Calculations on Au1 Pd5 Sn3 (space group #193) with PET-OMAD-S (machine-learned potential) yield a second-order elastic constant C44 of 20.19 GPa, a Hill-averaged Poisson ratio of 0.398, a polycrystalline P-wave velocity of 3.963 km s⁻¹, an isotropic aggregate VS of 1.635 km s⁻¹ and a θD from the mean sound velocity of 215.1 K.
With PET-OMat-S (machine-learned potential), we obtain for Ag2 Al1 In1 Sc4 (space group #166) a second-order elastic constant C44 of 27.52 GPa, a Hill-averaged Poisson ratio of 0.314, a polycrystalline P-wave velocity of 4.685 km s⁻¹, an isotropic aggregate VS of 2.438 km s⁻¹ and a θD from the mean sound velocity of 294.6 K.
With PET-OMat-S (machine-learned potential), we obtain for Ag3 Ga2 Sr1 (space group #191) a second-order elastic constant C44 of 21.27 GPa, a Hill-averaged Poisson ratio of 0.327, a polycrystalline P-wave velocity of 3.525 km s⁻¹, an isotropic aggregate VS of 1.789 km s⁻¹ and a θD from the mean sound velocity of 215.1 K.
With PET-OMat-S (machine-learned potential), we obtain for Mn1 O6 Sc2 Ti1 (space group #146) a second-order elastic constant C44 of 64.66 GPa, a Hill-averaged Poisson ratio of 0.310, a polycrystalline P-wave velocity of 7.742 km s⁻¹, an isotropic aggregate VS of 4.060 km s⁻¹ and a θD from the mean sound velocity of 597.1 K.
With PET-OMat-S (machine-learned potential), we obtain for Au1 Mg2 Zn3 (space group #166) a second-order elastic constant C44 of 35.09 GPa, a Hill-averaged Poisson ratio of 0.296, a polycrystalline P-wave velocity of 4.134 km s⁻¹, an isotropic aggregate VS of 2.227 km s⁻¹ and a θD from the mean sound velocity of 286.6 K.
With MACE-MPA-0 (machine-learned potential), we obtain for As1 Lu1 Sb1 Y1 (space group #160) (cell parameters taken from LaYAsSb) a second-order elastic constant C44 of 35.40 GPa, a Hill-averaged Poisson ratio of 0.193, a polycrystalline P-wave velocity of 3.608 km s⁻¹, an isotropic aggregate VS of 2.225 km s⁻¹ and a θD from the mean sound velocity of 235.7 K.
With SevenNet-l3i5 (machine-learned potential), we obtain for Ga2 Mg6 Zn1 (space group #189) a second-order elastic constant C44 of 14.99 GPa, a Hill-averaged Poisson ratio of 0.368, a polycrystalline P-wave velocity of 4.462 km s⁻¹, an isotropic aggregate VS of 2.040 km s⁻¹ and a θD from the mean sound velocity of 252.1 K.
With MACE-MPA-0 (machine-learned potential), we obtain for Pd5 Pt1 (space group #189) a second-order elastic constant C44 of 40.24 GPa, a Hill-averaged Poisson ratio of 0.364, a polycrystalline P-wave velocity of 4.135 km s⁻¹, an isotropic aggregate VS of 1.914 km s⁻¹ and a θD from the mean sound velocity of 257.0 K.
With PET-OMat-S (machine-learned potential), we obtain for Mo2 N1 Zn1 (space group #194) a second-order elastic constant C44 of 97.76 GPa, a Hill-averaged Poisson ratio of 0.342, a polycrystalline P-wave velocity of 5.798 km s⁻¹, an isotropic aggregate VS of 2.842 km s⁻¹ and a θD from the mean sound velocity of 406.2 K.
Calculations on CrIr2 (space group I4/mmm) with SevenNet-0 (machine-learned potential) yield a second-order elastic constant C44 of 89.99 GPa, a max. Γ phonon freq. (computed cell) of 270.2 cm⁻¹, a Hill-averaged Poisson ratio of 0.409, a polycrystalline P-wave velocity of 4.438 km s⁻¹, an isotropic aggregate VS of 1.742 km s⁻¹ and a θD from the mean sound velocity of 246.4 K.
Calculations on In4C2SSe (space group I-4) with PET-OMat-S+D3(BJ) (machine-learned potential) yield a second-order elastic constant C44 of 50.71 GPa, a Hill-averaged Poisson ratio of 0.299, a polycrystalline P-wave velocity of 4.633 km s⁻¹, an isotropic aggregate VS of 2.482 km s⁻¹ and a θD from the mean sound velocity of 297.4 K.
Calculations on C8 Si5 V3 (space group #156) with MACE-MPA-0 (machine-learned potential) yield a second-order elastic constant C44 of 70.27 GPa, a Hill-averaged Poisson ratio of 0.292, a polycrystalline P-wave velocity of 8.975 km s⁻¹, an isotropic aggregate VS of 4.861 km s⁻¹ and a θD from the mean sound velocity of 726.6 K.
With MACE-MPA-0 (machine-learned potential), we obtain for Cu3 Mo3 Pt2 (space group #155) a second-order elastic constant C44 of 68.26 GPa, a Hill-averaged Poisson ratio of 0.368, a polycrystalline P-wave velocity of 5.181 km s⁻¹, an isotropic aggregate VS of 2.364 km s⁻¹ and a θD from the mean sound velocity of 324.7 K.
Calculations on As4 Ga3 In3 Sb2 (space group #156) with r2SCAN yield a second-order elastic constant C44 of 24.59 GPa, a Hill-averaged Poisson ratio of 0.268, a theoretical Vickers hardness (Hv, empirical model) of 4.551 GPa, a polycrystalline P-wave velocity of 4.168 km s⁻¹, an isotropic aggregate VS of 2.348 km s⁻¹ and a θD from the mean sound velocity of 256.8 K.
Calculations on Fe2 Ni3 V1 (space group #123) with MACE-MPA-0 (machine-learned potential) yield a second-order elastic constant C44 of 126.1 GPa, a Hill-averaged Poisson ratio of 0.298, a polycrystalline P-wave velocity of 6.307 km s⁻¹, an isotropic aggregate VS of 3.385 km s⁻¹ and a θD from the mean sound velocity of 497.8 K.
Calculations on Fe2 Ge1 V1 (space group #139) with PET-OMat-S (machine-learned potential) yield a second-order elastic constant C44 of 92.97 GPa, a Hill-averaged Poisson ratio of 0.336, a polycrystalline P-wave velocity of 6.419 km s⁻¹, an isotropic aggregate VS of 3.193 km s⁻¹ and a θD from the mean sound velocity of 469.8 K.
With PBEsol, we obtain for Mg2 Pt4 Si3 Ta1 (space group #115) a second-order elastic constant C44 of 23.58 GPa, a Hill-averaged Poisson ratio of 0.402, a polycrystalline P-wave velocity of 4.397 km s⁻¹, an isotropic aggregate VS of 1.780 km s⁻¹ and a θD from the mean sound velocity of 234.7 K.
Calculations on Mo6 Ru7 (space group #166) with PET-OMat-S (machine-learned potential) yield a second-order elastic constant C44 of 59.40 GPa, a Hill-averaged Poisson ratio of 0.359, a polycrystalline P-wave velocity of 5.841 km s⁻¹, an isotropic aggregate VS of 2.739 km s⁻¹ and a θD from the mean sound velocity of 371.7 K.
Calculations on Ca2 Fe1 Rh3 (space group #166) with SevenNet-0 (machine-learned potential) (remark: not the ground state) yield a second-order elastic constant C44 of 22.19 GPa, a max. Γ phonon freq. (computed cell) of 238.0 cm⁻¹, a Hill-averaged Poisson ratio of 0.365, a polycrystalline P-wave velocity of 4.290 km s⁻¹, an isotropic aggregate VS of 1.981 km s⁻¹ and a θD from the mean sound velocity of 255.0 K.
Calculations on CdPb4Se5 (space group I4/mmm) with PET-OMat-S (machine-learned potential) yield a second-order elastic constant C44 of 12.04 GPa, a Hill-averaged Poisson ratio of 0.277, a polycrystalline P-wave velocity of 3.033 km s⁻¹, an isotropic aggregate VS of 1.685 km s⁻¹ and a θD from the mean sound velocity of 182.1 K.
With SevenNet-l3i5 (machine-learned potential), we obtain for Cr1 Fe5 Pt1 (space group #160) a second-order elastic constant C44 of 53.21 GPa, a Hill-averaged Poisson ratio of 0.389, a polycrystalline P-wave velocity of 5.611 km s⁻¹, an isotropic aggregate VS of 2.395 km s⁻¹ and a θD from the mean sound velocity of 350.0 K.
With MACE-MPA-0 (machine-learned potential), we obtain for NaLaHf2O6 (space group P4/mmm) a second-order elastic constant C44 of 61.03 GPa, a Hill-averaged Poisson ratio of 0.301, a polycrystalline P-wave velocity of 6.153 km s⁻¹, an isotropic aggregate VS of 3.282 km s⁻¹ and a θD from the mean sound velocity of 454.6 K.
With PET-OMat-S (machine-learned potential), we obtain for Hg3 S4 Te2 Zn3 (space group #156) a second-order elastic constant C44 of 12.08 GPa, a Hill-averaged Poisson ratio of 0.357, a polycrystalline P-wave velocity of 3.256 km s⁻¹, an isotropic aggregate VS of 1.534 km s⁻¹ and a θD from the mean sound velocity of 172.8 K.
Calculations on In2 Mg3 O6 (space group #160) with SevenNet-l3i5 (machine-learned potential) yield a second-order elastic constant C44 of 48.21 GPa, a Hill-averaged Poisson ratio of 0.325, a polycrystalline P-wave velocity of 6.217 km s⁻¹, an isotropic aggregate VS of 3.167 km s⁻¹ and a θD from the mean sound velocity of 447.2 K.